amorphous Si3N4 with surface densities of 4.3 NH2 and 4.3 NH per nm², reaction [C2F3O2]* + HfCl4 → Cl* + [C2F3O2]HfCl3 at a full inhibitor layer of CF3COOH (bound by CF3COOH + NH2* → C2O2F3* + NH3; 3.4 per nm²), 1.16 nm² cell, gas at 10 Pa by transition-state theory on ωB97M-V//r2SCAN+rVV10 (remark: not checked against measurements; its edge-sharing tetrahedra may be unusually reactive; one patch of a glass that a learned potential made; the slab has a lower form; with estimated vibrations) → log10(r_net / s⁻¹) per site at 150 °C, competing reactions neglected -11.9, log10(r_net / s⁻¹) per site at 250 °C, competing reactions neglected -9.7, log10(r_net / s⁻¹) per site at 350 °C, competing reactions neglected -8.5
amorphous SiO2 with 4.1 OH per nm², reaction O-H* + Hf(NMe2)4 → O-Hf(NMe2)3* + HNMe2 (Hf(NMe2)4 = tetrakis(dimethylamido)hafnium) at a full inhibitor layer of butyl(dimethylamino)dimethylsilane (bound by SiMe2(nBu)(NMe2) + H* → SiC6H15* + C2H7N; 2.1 per nm²), less one molecule per cell,, 1.45 nm² cell, gas at 10 Pa by transition-state theory on ωB97M-V//r2SCAN+rVV10 (remark: not checked against measurements; from a constrained structure, not a true saddle; one patch of a glass that a learned potential made; the slab has a lower form; with estimated vibrations) → log10(r_net / s⁻¹) per site at 150 °C, competing reactions neglected 4.1, log10(r_net / s⁻¹) per site at 250 °C, competing reactions neglected 3.8, log10(r_net / s⁻¹) per site at 350 °C, competing reactions neglected 2.7
bare (0001) face of ruthenium, reaction RuO4 → RuO4* (between the inhibitors) at a full inhibitor layer of CF3COOH (bound by CF3COOH → C2O2F3* + ½ H2; 6.3 per nm²), 1.57 nm² cell, gas at 10 Pa by transition-state theory on optB88-vdW//r2SCAN+rVV10 (remark: not checked against measurements; from a constrained structure, not a true saddle; the inhibitors move aside, over an unknown barrier; the top may be a constrained point on the way into the layer; with estimated vibrations) → log10(r_net / s⁻¹) per site at 150 °C, competing reactions neglected -32.7, log10(r_net / s⁻¹) per site at 250 °C, competing reactions neglected -26.3, log10(r_net / s⁻¹) per site at 350 °C, competing reactions neglected -22.0
amorphous HfO2 with 6.7 OH/nm², reaction O-[C3H9Si]* + HfCl4 → O-HfCl3* + [C3H9Si]Cl at a full inhibitor layer of (dimethylamino)trimethylsilane (bound by SiMe3(NMe2) + H* → SiC3H9* + C2H7N; 2.5 per nm²), 1.19 nm² cell, gas at 10 Pa by transition-state theory on optB88-vdW//r2SCAN+rVV10 (remark: not checked against measurements; one patch of a glass that a learned potential made; with estimated vibrations) → log10(r_net / s⁻¹) per site at 150 °C, competing reactions neglected -1.4, log10(r_net / s⁻¹) per site at 250 °C, competing reactions neglected -1.4, log10(r_net / s⁻¹) per site at 350 °C, competing reactions neglected -1.4
bare W(110), reaction HfCl4 → HfCl3* + Cl* at a full inhibitor layer of 1,2,4-triazole (bound by triazole → C2H3N3*; 2.7 per nm²), less one molecule per cell,, 1.48 nm² cell, gas at 10 Pa by transition-state theory on r2SCAN+rVV10 (remark: not checked against measurements; an unconfirmed saddle; the product can fall back, so it assumes a further step that takes 1 s; with estimated vibrations) → log10(r_net / s⁻¹) per site at 150 °C, competing reactions neglected -1.3, log10(r_net / s⁻¹) per site at 250 °C, competing reactions neglected -1.0, log10(r_net / s⁻¹) per site at 350 °C, competing reactions neglected -0.7